DFT results

VTa$_{8}$Ti$_{7}$C$_{16}$ (space group P$\bar{1}$)
functional: r2SCAN
remark: the magnetic order is undecided
maximum local moment m$_{max}$: 0.63 Bohr magnetons
volume magnetization μ$_{0M}$: 0.00 T
spin polarization ratio at the Fermi energy (absolute value): 0.00 %
magnetic energy difference ΔE = E$_{other}$ − E$_{FM}$ (lowest-energy other order): -3 meV per magnetic atom

D022 VAl3 (space group I4/mmm), no spin
functional: r2SCAN
atomic volume: 14.4 Å^3/atom

CuZr$_{6}$O(1 2 1) surface (space group P$\bar{1}$)
functional: r²SCAN+rVV10
E$_{vac}$ − E$_{F}$: 3.86 eV

ordered InSb$_{0.75}$As$_{0.25}$ (space group P$\bar{4}$3m), tin-for-indium substitution
functional: a hydrogen-like model (on r²SCAN+rVV10's band mass)
remark: a hydrogen-like estimate
E$_{C}$ − E$_{D}$ (HSE06): 0.00 eV
deepest defect transition level measured from the nearer of the VBM and CBM (HSE06): 0.00 eV

LaMgNi2Ge2 (space group P-3m1)
functional: r2SCAN
formation energy ΔE$_{cp}$ relative to the most competing phases: 16 meV/atom

Bi$_{3}$SbS$_{6}$ (space group P2$_{1}$/m)
functional: HSE06
calculated band gap E$_{g}$: 2.02 eV

RhRu$_{14}$Mn (space group P4/mmm)
functional: r2SCAN
atomic volume: 13.5 Å^3/atom

VNb$_{2}$C$_{2}$ (space group C2/c)
functional: r2SCAN
modulus of rigidity: 116 GPa
modulus of elasticity: 298 GPa

Ag$_{3}$LaCa$_{2}$(0 1 0) surface (space group Cmmm)
functional: r2SCAN
ΔE$_{ads}$ of undissociated NH$_{3}$ at the r²SCAN level: -0.77 eV

Ni2Se (space group Cmcm), (010) surface
functional: r2SCAN
remark: on (010), next to Se
r2SCAN dissociative adsorption energy of NH$_{3}$ (adjacent fragments): 2.95 eV

Mg2CdZn2Te5 (space group I-4m2), Cu on Mg's site
functional: r²SCAN+rVV10, against HSE06's band edges
acceptor CTL w.r.t. VBM: 0.79 eV
ionisation energy of the defect's deepest level with respect to the closer band edge: 0.79 eV

ScRh2Si (space group Cmcm)
functional: r2SCAN
atomic volume: 14.9 Å^3/atom

Bi$_{15}$Ba$_{24}$SbO$_{64}$ (space group R3m)
functional: r2SCAN
calculated band gap E$_{g}$: 1.94 eV

GaZnZr$_{6}$ (space group Pm$\bar{3}$)
functional: r2SCAN
remark: −4.14 eV on another face
r²SCAN adsorption energy of O: -3.70 eV

PbCoHf (space group F$\bar{4}$3m), no spin
functional: r2SCAN
ρ: 12.58 g/cc
cohesive energy (E$_{coh}$): 4.68 eV atom⁻¹
N(E$_{F}$): 1.566 per eV per atom

TaHf$_{4}$Ca$_{23}$O$_{32}$ (space group Cmmm)
functional: r2SCAN
incompressibility: 110 GPa

Sc$_{5}$SiSe$_{4}$ (space group I4/m)
functional: r²SCAN+rVV10
atomic volume: 20.3 Å^3/atom

Sc$_{16}$ZnCa$_{7}$Se$_{32}$ (space group C2/m)
functional: HSEsol
atomic volume: 24.4 Å^3/atom

Ti$_{2}$CO (space group R$\bar{3}$m)
functional: r2SCAN
incompressibility: 239 GPa

Nb2Pt3 (space group Immm), (001) surface
functional: r2SCAN
E$_{surf}$: 2.60 J m⁻²

V$_{7}$RhSr$_{16}$O$_{32}$ (space group P4/mmm)
functional: r²SCAN+U
ρ: 5.30 g/cc
formation energy ΔE$_{cp}$ relative to the most competing phases: 50 meV/atom

CuAl (space group Pm-3m), (211) surface
functional: r2SCAN
E$_{surf}$: 0.98 J m⁻²

GaPd$_{2}$Ba (space group Pnma)
functional: r²SCAN+rVV10
modulus of rigidity: 23 GPa
modulus of elasticity: 61 GPa

3R-tantalum disulfide
functional: r²SCAN+rVV10
remark: the magnetic order is undecided
maximum local moment m$_{max}$: 0.31 Bohr magnetons
volume magnetization μ$_{0M}$: 0.14 T
spin polarization ratio at the Fermi energy (absolute value): 55 %
magnetic energy difference ΔE = E$_{other}$ − E$_{FM}$ (lowest-energy other order): 0.0 meV per magnetic atom